Calculated properties

compound & space group & case & experiment & theory & remark & result \\
\hline
AuGaSe2 & P42/m & neutral Au-on-Se antisite, 32-atom cell & - & r2SCAN & - & net spin magnetic moment per cell 1 μB; largest atomic spin magnetic moment 0.102 μB \\
Fe₂NiGa (100) surface & I4/mmm & 6.9 Å thin film & - & BEEF-vdW & - & WF 4.62 eV \\
La4Sc & I4/mmm & (101) surface, 10.7 Å film & - & HSE06 & - & DOS near E_F (about ±0.2 eV) 1.284 states/eV per atom \\
Ti₃Mo₅ (010) surface & C2/m & 4.5 Å thin film & - & r²SCAN+D3(BJ)-ATM & - & computed electronic band gap 0.00 eV \\
Hf₂Ni₂AlSb (100) surface & I-42d & 10.5 Å thin film & - & HISS+SOC & - & computed min. direct gap 0.257 eV \\
LiNbO3-type ZnSnO₃ & - & Be replacing Sn, site fraction 1/8 & undoped ZnSnO3 (R3c): band gap = 3.4 eV & PBE0 & - & computed largest energy gap near the Fermi level 2.074 eV; computed HOMO-LUMO energy gap ΔE_HL 1.809 eV; net spin magnetic moment per cell 2 μB; largest atomic spin magnetic moment 0.471 μB \\
SrRhCoO₆ & P312 & neutral native Co interstitial, supercell size: 27 atoms & - & optB88-vdW & - & DOS near E_F (about ±0.4 eV) 0.720 states/eV per atom; spin polarization ratio near the Fermi energy -9.42 %; net spin magnetic moment per cell 3.005 μB; largest atomic spin magnetic moment 0.350 μB \\
HgZn3SeTe3 & Amm2 & neutral Zn vacancy (next to 1 Se and 3 Te), 32-atom cell & - & PBEsol & - & computed largest energy gap near the Fermi level 0.275 eV; computed HOMO-LUMO energy gap ΔE_HL 0.000 eV \\
Ca2Ni4PAs3 & C222 & Sn substituting for As (4-fold site), 1 in 9 & - & r2SCAN & - & DOS near E_F (about ±0.4 eV) 0.556 states/eV per atom \\
YGeS (100) surface & I4/mmm & 3.7 Å thin film & - & HISS & - & DOS near E_F (about ±0.2 eV) 0.474 states/eV per atom \\
Zr₄C₂NO & R-3m & neutral missing N atom, vs. pure elements, 32 atoms/cell & - & MACE-MPA-0 (machine-learned potential) & - & formation energy 3.29 eV \\
Cu₂Te & Cmcm & 2D form, 1L nanosheet & - & HSE06+D3(BJ) & - & DOS near E_F (about ±0.2 eV) 0.327 states/eV per atom \\
VCoSi (11-20) surface & R-3m & 5.6 Å thin film & - & r2SCAN & - & WF 4.41 eV \\
δ-Pd₂Al₃ & P-3m1 & - & - & optB88-vdW & - & DOS near E_F (about ±0.2 eV) 0.230 states/eV per atom \\
Ra₂CaSeO₆ & Fm-3m & - & - & PBEsol & - & Poisson's ratio from the Hill-averaged bulk and shear moduli 0.257; v_L (polycrystal) 5.174 km/s; S-wave velocity of the polycrystalline material 2.959 km/s; Debye temperature Θ_D from the average sound velocity 403.9 K \\
Cd4HgSe5 & I-4m2 & (100) surface, 4.3 Å film & - & PBEsol & - & electron affinity χ 3.98 eV \\
Pb4SnSSe4 & R3m & - & - & PET-MAD-S 1.6 (machine-learned potential) & - & average volume per atom 28.6 A^3/atom \\
AgCuIn2Te4 & I-42m & (100) surface, 12.6 Å film & - & PET-OMat-S (machine-learned potential) & - & surface energy per unit area 0.56 J/m^2 \\
Ni3Pd3AgBi & Amm2 & - & - & LDA & doubtful & average volume per atom 14.0 A^3/atom \\
CdHgZn₂S₄ & Pm & Cu replacing Cd, site fraction 1/4 & - & PBEsol & doubtful & net spin magnetic moment per cell 0.094 μB; largest atomic spin magnetic moment 0.029 μB \\
Y₂Pd₂Au (100) surface & P4/mbm & 11.1 Å thin film & - & PET-OMAD-S (machine-learned potential) & - & surface energy per unit area 1.25 J/m^2 \\
Sc₅PtAu₄ (110) surface & P4/mmm & 9.4 Å thin film & - & r2SCAN & - & WF 3.67 eV \\
Cd4ZnSeTe4 & Cm & - & - & r2SCAN & - & a-axis lattice constant 14.94 Å; b-axis length 4.509 Å; unit-cell edge length c 11.04 Å; conventional unit cell angle β 119.3 deg \\
Zr2CoSi2 & C2/m & (001) surface, 8.2 Å film & - & PBEsol & - & DOS near E_F (about ±0.2 eV) 0.907 states/eV per atom \\
TiNiAl₆ (010) surface & C2/m & 9.8 Å thin film & - & PBEsol & - & WF 4.27 eV \\
Ta₂Pt₂SiGe & Pm & - & - & PBEsol & - & B_0 211 GPa \\
stannite-type Cu₂HgGeTe₄ & - & - & - & PBEsol & without LO-TO splitting & ω_max(Γ) 220 cm-1 \\
TaNiSi & F-43m & - & - & mBEEF & - & average volume per atom 14.5 A^3/atom \\
TiRh₂Sn & I4/mmm & - & - & HSE06 & - & computed electronic band gap 0.00 eV \\
ordered Zr₀.₇₅Ti₀.₂₅Rh & P4/mmm & Hf replacing Zr (12-fold site), site fraction 1/12 & - & HSE06 & - & ΔE_sub -0.27 eV \\
RbScHgBr₆ (11-20) surface & P312 & 10.6 Å thin film & - & PET-OMAD-S (machine-learned potential) & - & surface energy per unit area 0.11 J/m^2 \\
V8Sn & I4/mmm & - & - & PET-OMat-S (machine-learned potential) & - & average volume per atom 14.4 A^3/atom \\